Calculated properties

molybdenum (Im-3m), substitutional Al on the Mo site at the 1/2⟨111⟩ screw dislocation, 1/2⟨111⟩ dislocation, line along ⟨111⟩, one defect every 8.1 Å along the dislocation by RPBE on PBEsol geometries (remark: the same calculation in r2SCAN missed its lab check in other metals) => segregation energy to the dislocation, sign chosen so that positive means attraction 0.36 eV
free-standing (010) slab of polar orthorhombic (Pca21) HfO2 with 2 cation layers, polar c axis, 2 O replaced with F (2 F per O) on each face of a 26 Å² surface cell by LDA on r2SCAN+rVV10 geometries (remark: not checked against measurements) => E_rel of the parent crystal (reference: bulk monoclinic P21/c) 48.6 meV per cation
an isolated pair of neutral Sb and Re atoms, lowest electronic state found, relative to the separate atoms by scalar-relativistic ωB97M-V (remark: not checked against measurements) => two-body interaction energy at 0.9 Å separation 468.7 eV, two-body interaction energy at 1 Å separation 298.0 eV
wurtzite-type Al0.75Sc0.25N with zinc substituted on 2.08% and hafnium on 2.08% of the cation sites, fully relaxed, single Al34Sc12HfZnN48 SQS, single domain by r2SCAN+rVV10 => e33^clamped-ion -0.52 C/m², internal-strain part of the piezoelectric stress constant e33 2.75 C/m², clamped-ion elastic constant C33 385 GPa
an antiparallel bilayer of SnS2 in AbC AcB stacking, at +2% biaxial strain, sites lettered from the bottom, anions in capitals by rev-vdW-DF2 with spin-orbit coupling (remark: not checked against measurements) => valence band maximum with respect to the top-side vacuum level, at 0.43 of the Γ→K distance -6.900 eV, wavefunction weight on layer 1 from the bottom at the valence band edge Ev 50 %, wavefunction weight on layer 2 from the bottom at the valence band edge Ev 50 %, conduction band edge at M with respect to the vacuum level above the slab -5.626 eV, layer-projected weight of the conduction band minimum (CBM) on layer 1 from the bottom 33 %, layer-projected weight of the conduction band minimum (CBM) on layer 2 from the bottom 67 %
Si(100) 2×1 with both atoms of every dimer bearing one H, etch step (*Si)2(*SiH)SiF + H2O2(g) → (*Si)2SiF(OH) + *SiH(OH) (H2O2 breaking the Si-Si dimer bond), cell area 1.18 nm² by transition-state theory on HSE06-D3(BJ)//r2SCAN+rVV10 (remark: r2SCAN+rVV10 missed its lab check on barriers; a higher saddle may lie on the way; a lower path may exist; a structure isn't fully relaxed; other bonds change too) => log10 of the pseudo-first-order rate constant in s⁻¹ per free site, from the gas at 1 Torr and 25 °C -21.9, log10 of the pseudo-first-order rate constant in s⁻¹ per free site, from the gas at 1 Torr and 250 °C -11.7, log10 of the pseudo-first-order rate constant in s⁻¹ per free site, from the gas at 1 Torr and 600 °C -6.0
IGZO (P2/m), Sn–vacancy defect pair (Sn(In)–V(O)), cation-ordered model, In site with 6 nearest-neighbour O averaging 2.19 Å, O site with 1 Ga and 3 In nearest neighbours averaging 2.15 Å, net spin moment 0 μB for charge +3 and 1 μB for charge +2, metastable structure for charge +2 by DD-r2SCAN (remark: one charge is never the lowest (negative U); the pair isn't bound at some charges; from an extrapolated curve; such values missed their lab check) => relaxation energy in charge state +2, from the equilibrium geometry of charge state +3 1.01 eV
COH(ads) → CO(ads) + H(ads) on the Ru(10-15) surface by harmonic transition-state theory on RPBE//rev-vdW-DF2 => log10 of the forward rate constant in s⁻¹ at 200 °C 9.7, log10 of the forward rate constant in s⁻¹ at 300 °C 10.2, log10 of the forward rate constant in s⁻¹ at 400 °C 10.6, log10 of the reverse reaction rate per site in s⁻¹ at unit coverages and 300 °C 1.7
gas-phase dissociative ionization e⁻ + GeMe2Br → GeMe2⁺ + Br + 2 e⁻ by PBE0-D3(BJ)//ωB97X-D3(BJ) (remark: not checked against measurements) => thermochemical threshold Eth(0 K) 10.44 eV
BaBi3 (Pm-3m), r2SCAN structure by LAK (remark: without dispersion, so weakly bound layers or chains may lie too far apart; the lattice has imaginary phonons at 295 K in one or more functionals) => Sharvin conductance per unit area through the (001) plane 0.558 ×10¹⁵ S/m², Sharvin conductance per unit area through the (110) plane 0.551 ×10¹⁵ S/m², Sharvin conductance per unit area through the (111) plane 0.563 ×10¹⁵ S/m²
the aqueous equilibrium [Ru(H2O)6]³⁺ + CO3²⁻ ⇌ [Ru(HCO3)(OH)(H2O)4]⁺ + H2O, ligand, in any protonation state: carbonate by PBE0-D3(BJ)/SMD//B3LYP-D4 with 12 explicit outer waters (remark: the same calculation in ωB97M-V/SMD missed its lab check; the method's mean absolute error on like measurements is 2.2 log units) => log K for binding at 25 °C 14.3
PdCd (P4/mmm) by r²SCAN (remark: not checked against measurements) => Pd s contribution to the projected density of states at the Fermi level 20 %, Pd p contribution to the projected density of states at the Fermi level 15 %, percentage Pd d character of the projected density of states at the Fermi level 31 %, Cd s contribution to the projected density of states at the Fermi level 16 %, Cd p contribution to the projected density of states at the Fermi level 17 %, percentage Cd d character of the projected density of states at the Fermi level 2 %
adsorbed N2 on the Mo–Si-terminated t-MoSi2(110) surface (t = tetragonal) by rev-vdW-DF2 (remark: this method missed its lab check) => binding energy to the surface (negative if bound) -1.01 eV, formation energy ΔEf with respect to gaseous NH3 and H2 0.68 eV
the aqueous cleavage of the Zn-O bond of Zn(OH)(H2O)2-OZn(OH)(H2O)2 (a cluster model of an oxide of In, Ga, Zn or Sn, such as IGZO or ITO) by water (helped by NH3), 3 further explicit waters, etchant at 1 mol/L, hydrolysis by PBE0-D3(BJ)/SMD//B3LYP-D4 (remark: this method missed its lab check; the change with temperature is unreliable; the metal has fewer neighbors than in many solids, so may react far more easily than its film; the metal may hold too few waters; ωB97M-V's barriers on metals are below measured ones; forms with a further bridge, which can be much lower, were left out) => log10 of the Eyring rate constant per bond (s⁻¹) at 80 °C and 1 M etchant 2.4
anatase cell of 16 TiO2 units in which yttrium replaces 1 of the titanium atoms and chlorine replaces 1 of the oxygen atoms, lowest-energy configuration found, zero stress, space group Pm, axes of the ideal anatase cell with a ≤ b by LDA (remark: not checked against measurements; its symmetry isn't settled; one mode may be slightly unstable) => lattice constant a 3.769 angstrom, lattice constant b 3.797 angstrom, c-axis lattice constant 9.648 angstrom, V/Z 34.52 Å3, greatest deviation of any interaxial angle from 90° 0.5 °
reaction TiF3(NH3)(g) + e⁻ → TiF2(NH3)(g) + F⁻(g) by r2SCAN-D4//ωB97X-D3(BJ) (remark: not checked against measurements) => thermochemical threshold Eth(0 K) 2.84 eV